Computed values

Within r2SCAN meta-GGA, Hf3Ni2Zn (P4/mmm) is found to have an electronic DOS in a window of about ±0.4 eV centered on the Fermi energy of 0.870 states/eV per atom.

Within r²SCAN+rVV10, a Li dopant on an Ag site in AgLa2NiZn (P21/m) (12.5% Li doping) is found to have an electronic DOS in a window of about ±0.4 eV centered on the Fermi energy of 0.728 states/eV per atom.

S3SeSnZr (Cm) was studied in rVV10, where its electronic DOS in a window of about ±0.4 eV centered on the Fermi energy equals 0.189 states/eV per atom, its G_VRH equals 17.34 GPa, its isotropic Young's modulus in the Voigt–Reuss–Hill (VRH) scheme equals 44.32 GPa and its Hill-averaged Poisson ratio equals 0.278.

A P dopant on a Se site (site 1 of 2) in NbS3SeW (P3m1) (12.5% P doping) was studied in HSE06 hybrid DFT (remark: doubtful: the cells may differ in a second way, such as a distortion that only some of them made, so their differences needn't come from the stated change), where its electronic DOS in a window of about ±0.4 eV centered on the Fermi energy equals 0.341 states/eV per atom.

lanthanum monosilicide (P21/m) was studied in r2SCAN meta-GGA, where its electronic DOS in a window of about ±0.4 eV centered on the Fermi energy equals 0.769 states/eV per atom.

AgAu3Pt4W4 (I4mm) was studied in DFT (PBEsol), where its electronic DOS in a window of about ±0.4 eV centered on the Fermi energy equals 0.422 states/eV per atom and its energy relative to the composition-weighted average of WPtAg and WPtAu in their P4/nmm forms equals -8.691 meV per atom.

barium disilicide (R-3m) was studied in HSE06 hybrid DFT, where its electronic DOS in a window of about ±0.4 eV centered on the Fermi energy equals 0.230 states/eV per atom.

CuGa3Ir4 (I4/mmm) was studied in HSE06 hybrid DFT, where its electronic DOS in a window of about ±0.4 eV centered on the Fermi energy equals 0.223 states/eV per atom.

Within HSE06 hybrid DFT, a neutral Ag vacancy (site 4 of 5) in Ag5In3 (P3m1) (32-atom cell) is found to have an electronic DOS in a window of about ±0.4 eV centered on the Fermi energy of 0.287 states/eV per atom.

Within HSE12s, IrTa (Pmma) is found to have an electronic DOS in a window of about ±0.4 eV centered on the Fermi energy of 0.639 states/eV per atom.

Within HSE12s, a Fe dopant on a Pt site (5-fold site) in CaGaPt2Si (Cmme) (1 out of 12) is found to have an electronic DOS in a window of about ±0.4 eV centered on the Fermi energy of 0.420 states/eV per atom, a degree of spin polarisation around E_F of -0.11 %, a total spin magnetic moment of the cell of 3.525 μB and a largest local spin magnetic moment μ_spin of 3.324 μB.

Within r2SCAN meta-GGA, a neutral Mo vacancy defect (3-fold site) in C3Mo2Zr2 (R3m) (28-atom supercell) is found to have an electronic DOS in a window of about ±0.4 eV centered on the Fermi energy of 0.479 states/eV per atom.

Within HSE06 hybrid DFT, a S dopant on a P site in LaOPTi (P4/nmm) (1 out of 8) is found to have an electronic DOS in a window of about ±0.4 eV centered on the Fermi energy of 0.305 states/eV per atom.

Co2Ge2MoSiTi3 (Pm) was studied in BEEF-vdW, where its electronic DOS in a window of about ±0.4 eV centered on the Fermi energy equals 0.653 states/eV per atom.

Neutral antisite Ca on the Mg sublattice in CaInMg (Pnma) (24-atom supercell) was studied in HSE06 hybrid DFT, where its electronic DOS in a window of about ±0.4 eV centered on the Fermi energy equals 0.528 states/eV per atom.

Neutral antisite Ag on the In sublattice (site 3 of 5) in Ag3In5Sn (Cm) (27-atom supercell) was studied in HSE06 hybrid DFT, where its electronic DOS in a window of about ±0.4 eV centered on the Fermi energy equals 0.349 states/eV per atom.